Simulation summary

monoclinic BaSnNb₂O₈ (C2/m) was studied in DFT (PBEsol), where its incompressibility equals 41 GPa.
Within DFT (r2SCAN), monoclinic Nb₂WSi₄Ge₂ (C2) is found to have an incompressibility of 187 GPa.
orthorhombic Ca₂CuAu (Cmmm) was studied in SevenNet-0 (machine-learned potential), where its incompressibility equals 45 GPa.
Within DFT (PBEsol), LaCoGe2Si (Fmm2) is found to have an incompressibility of 113 GPa.
Within DFT (PBEsol), tetragonal Sc₄CS₃ (I4/mmm) is found to have an incompressibility of 115 GPa.
Within DFT (r2SCAN), tetragonal RbAgCdSe₂ (I4̄m2) is found to have an incompressibility of 28 GPa.
tetragonal LaCuAuGe₂ (I4̄m2) was studied in DFT (PBEsol), where its incompressibility equals 106 GPa.
Within SevenNet-0 (machine-learned potential), monoclinic Cs₂CuAgCrTe₄ (Cm) is found to have an incompressibility of 22 GPa.